Simulation summary

crystal & case & theory & remark & apparent activation energy relative to the separated reactants [eV] & transition-state energy relative to the adsorbed state [eV] & TS energy on the inhibited surface relative to that on the uninhibited surface, each at its best site [eV] \\
\hline
bare Rh(111) surface & reaction MoO2Cl2 → MoOCl2* + O* at a full inhibitor layer of aniline (bound by aniline → C6H6N* + ½ H2; 3.0 per nm²), 0.99 nm² cell & r2SCAN+rVV10 & not checked against measurements; an unconfirmed saddle; r2SCAN+rVV10's magnetism here may be an artefact & 0.34 & 1.43 & 1.97 \\